Crystal & Space group & System & Method & Remark & Result \\
\hline
low-k organosilicate glass (SiCOH) with a 1:3 CH3:Si ratio (Si$_{30}$C$_{10}$O$_{55}$H$_{30}$ supercell) & - & one CH4 molecule, at one cell's bottleneck, centred 1.16 Å from the nearest atom of the undisturbed glass, closest contact H to H 2.15 Å & r2SCAN on r2SCAN+rVV10 geometries & not checked against measurements; the glass is a bond-switching model & energy barrier for permeation from the gas phase to the highest saddle point on the most favourable path through the glass 0.88 eV; migration energy E$_{m}$ (deepest site to the peak of the lowest-barrier path across the glass) 0.99 eV \\
an isolated pair of neutral Rh and Ba atoms & - & lowest electronic state found, head-on collision, by centre-of-mass energy & scalar-relativistic r2SCAN & not checked against measurements & minimum interatomic separation R$_{min}$ in a collision at 1 eV 1.780 angstrom; minimum interatomic separation R$_{min}$ in a collision at 3 eV 1.726 angstrom; minimum interatomic separation R$_{min}$ in a collision at 10 eV 1.607 angstrom; minimum interatomic separation R$_{min}$ in a collision at 30 eV 1.434 angstrom; minimum interatomic separation R$_{min}$ in a collision at 100 eV 1.200 angstrom; minimum interatomic separation R$_{min}$ in a collision at 300 eV 0.974 angstrom \\
layered hexagonal phase of AlN with a boron cation fraction of 16.7%, constrained to stay flat & - & clamped to the wurtzite phase's (0001) plane at -1% biaxial strain, one quasi-random Al40B8N48 cell & LDA & the same calculation in HSE06 missed its lab check & computed E$_{g}$ (counting any defect levels) 3.35 eV \\
layered hexagonal phase of ZnO with a magnesium cation fraction of 50%, constrained to stay flat & - & clamped to the wurtzite phase's (0001) plane at 0% biaxial strain, one quasi-random Zn24Mg24O48 cell & r2SCAN+rVV10 & - & Q$_{Bader}$(Zn), mean 1.29 e; Q$_{Bader}$(Mg), mean 1.74 e; Q$_{Bader}$(O), mean -1.51 e \\
the reaction ScCp2Cl* + Al(CH3)2* → ScCp2* + Al(CH3)2Cl* on Al/Sc-terminated Al3Sc(111) & - & - & rev-vdW-DF2 & this method puts whole depositions too far uphill & reaction energy with each species adsorbed separately 0.15 eV \\
wurtzite GaN & P63mc & Ta on Ga's site, charge +2 & HSE06 & from a small supercell, whose images affect the defect strongly & Ta self-force constant along the softest principal axis 36.9 eV/Å²; Ta self-force constant in the principal direction of intermediate stiffness 41.6 eV/Å²; on-site spring constant k$_{max}$ of tantalum in the direction of greatest stiffness 41.6 eV/Å² \\
gaseous MoF⁻ & - & quintet, anion of: molybdenum monofluoride & B2GP-PLYP-D3(BJ)//ωB97X-D3(BJ) & a ground state's spin is unsure & spin-state electronic energy gap (septet minus quintet) 0.21 eV \\
gas-phase dissociation MoMe(CO)3 → Mo(CO)3 + CH3 & - & - & r2SCAN-D4//ωB97X-D3(BJ) & not checked against measurements & BDE(0 K) 1.63 eV \\